Computed values

Crystal  Space group  System  Theory  Remark  Result
BaZnTe₂O₇  Ama2  Sb at the Te position (6-fold site), 1 of 8 replaced  DFT (PBEsol)  doubtful  M_tot per cell 0.420 μ_B; largest on-site spin moment 0.042 μ_B
Cd₄HgZnS₆  P3m1  neutral vacancy on the Cd sublattice (site 4 of 4), 36 atoms/cell  PBEsol+D3  doubtful: the moment doesn't fit the electron count, so bands are partly filled on this k-mesh  M_tot per cell 0.721 μ_B; largest on-site spin moment 0.126 μ_B
Li₂O  Fm3̄m  Sn at the Li position, 1 of 16 replaced  DFT (PBEsol)  -  M_tot per cell 0.969 μ_B; largest on-site spin moment 0.136 μ_B
Hf₄ZrS₉Se  P3m1  neutral Hf self-interstitial, 60 atoms/cell  r²SCAN+D3(BJ)  doubtful: the moment doesn't fit the electron count, so bands are partly filled on this k-mesh  M_tot per cell 0.503 μ_B; largest on-site spin moment 0.040 μ_B
Sr4IrO6  R-3c  Rh substituting for Ir, 1 in 4  DFT-LDA  -  M_tot per cell 3.985 μ_B; largest on-site spin moment 0.694 μ_B
monazite-type CaSeO₄  -  neutral vacancy on the Ca sublattice, 24 atoms/cell  PBEsol+SOC  -  M_tot per cell 1.994 μ_B; largest on-site spin moment 0.456 μ_B; largest absolute orbital contribution to an atom's magnetic moment 0.003 μ_B
SrVSi₂O₇  P2₁/m  In at the vanadium position, 1 of 4 replaced  r²SCAN+rVV10  -  M_tot per cell 2 μ_B; largest on-site spin moment 0.560 μ_B
GaAl₃P₂As₂  Cmm2  neutral vacancy on the P sublattice, 32 atoms/cell  DFT (r2SCAN)  -  M_tot per cell 0.999 μ_B; largest on-site spin moment 0.170 μ_B
FeGa₃  P4₂/mnm  Li at the Fe position, 1 of 8 replaced  DFT (PBEsol)  doubtful  M_tot per cell 0.333 μ_B; largest on-site spin moment 0.072 μ_B
Ag₂HgSnS₂Te₂  C2  Tl at the Hg position, 1 of 4 replaced  OFR2  doubtful  M_tot per cell 0.118 μ_B; largest on-site spin moment 0.018 μ_B
Cs₂OsCl₅Br  I4mm  S at the Br position, 1 of 4 replaced  hybrid DFT (HSE06)  -  M_tot per cell 9 μ_B; largest on-site spin moment 1.798 μ_B
alpha-V₂O₅  -  Zn at the vanadium position, 1 of 8 replaced  r²SCAN+rVV10  -  M_tot per cell 3 μ_B; largest on-site spin moment 1.562 μ_B
Ag₂InGaO₄  P3̄m1  P at the O position (next to 1 Ag and 3 Ga), 1 of 16 replaced  PBEsol+D3(BJ)  doubtful  M_tot per cell 0.375 μ_B; largest on-site spin moment 0.155 μ_B
HfZrO₄  I4₁md  neutral vacancy on the Hf sublattice, 48 atoms/cell  vdW-DF-C09  -  M_tot per cell 4 μ_B; largest on-site spin moment 0.695 μ_B
ThCdNAs  R3̄m  S at the N position, 1 of 8 replaced  r²SCAN+D4  -  M_tot per cell 1 μ_B; largest on-site spin moment 0.061 μ_B
BaSi2TeO8  C2/m  Al substituting for Si, 1 in 6  DFT (r2SCAN)  -  M_tot per cell 1 μ_B; largest on-site spin moment 0.753 μ_B
In2Si2O7  C2/m  Co substituting for In, 1 in 6  r²SCAN+rVV10  -  M_tot per cell 4 μ_B; largest on-site spin moment 3.098 μ_B
Cr₂TiTa₂C₅  R3m  Nb at the Ti position, 1 of 4 replaced  DFT (PBEsol)  not the ground state; doubtful: two programs disagree under PBEsol  M_tot per cell 7.795 μ_B
Li₂CoSnS₄  Pc  neutral vacancy on the S sublattice (site 1 of 4), 32 atoms/cell  DFT (r2SCAN)  -  M_tot per cell 12 μ_B; largest on-site spin moment 2.413 μ_B
MgO₈Cl₂  P2₁/c  Se at the Cl position, 1 of 8 replaced  DFT (r2SCAN)  -  M_tot per cell 1 μ_B; largest on-site spin moment 0.641 μ_B
ZrGe₂N₄  Cc  vanadium at the Zr position, 1 of 4 replaced  DFT (PBEsol)  -  M_tot per cell 0.987 μ_B; largest on-site spin moment 0.671 μ_B
Al₇P₄As₂Sb  R3m  neutral vacancy on the P sublattice (site 3 of 4), 56 atoms/cell  DFT (r2SCAN)  doubtful  M_tot per cell 0.333 μ_B; largest on-site spin moment 0.032 μ_B
HfSnS₃Se  P1̄  As at the S position (site 1 of 3), 1 of 12 replaced  optB86b-vdW  doubtful: the moment doesn't fit the electron count, so bands are partly filled on this k-mesh  M_tot per cell 0.600 μ_B; largest on-site spin moment 0.143 μ_B
CaGa₄O₇  C2/c  Nb at the Ca position, 1 of 4 replaced  DFT (r2SCAN)  doubtful: the moment doesn't fit the electron count, so bands are partly filled on this k-mesh  M_tot per cell 2.037 μ_B; largest on-site spin moment 1.204 μ_B
Tl₃Cu₃Ta₂S₈  P1  As at the S position (site 1 of 4), 1 of 16 replaced  DFT (PBEsol)  -  M_tot per cell 1 μ_B; largest on-site spin moment 0.204 μ_B
SrSnF₆  P312  Ta at the Sn position, 1 of 6 replaced  DFT (r2SCAN)  -  M_tot per cell 1 μ_B; largest on-site spin moment 0.502 μ_B
InAl₂N₃  Imm2  neutral vacancy on the N sublattice (next to 2 Al), 54 atoms/cell  DFT-LDA  doubtful: the moment doesn't fit the electron count, so bands are partly filled on this k-mesh  M_tot per cell 0.779 μ_B; largest on-site spin moment 0.039 μ_B
Ti4CrCN4  R3m  Hf substituting for Ti (site 2 of 4), 1 in 16  hybrid DFT (HSE06)  -  M_tot per cell 10.94 μ_B; largest on-site spin moment 2.551 μ_B
Fr3LuF6  I4/m  neutral Lu interstitial, 30-atom cell  DFT (r2SCAN)  doubtful: the moment doesn't fit the electron count, so bands are partly filled on this k-mesh  M_tot per cell 0.555 μ_B; largest on-site spin moment 0.030 μ_B
PtBr₂I₂  C2/m  Te at the Br position, 1 of 10 replaced  r²SCAN0  -  M_tot per cell 1 μ_B; largest on-site spin moment 0.649 μ_B
MgHfNi₂Bi₂  Fdd2  neutral Hf self-interstitial, 24 atoms/cell  DFT (PBEsol)  doubtful  M_tot per cell 0.233 μ_B; largest on-site spin moment 0.072 μ_B
wurtzite MgSe  P63mc  C substituting for Se, 1 in 24  DFT (PBEsol)  -  M_tot per cell 2 μ_B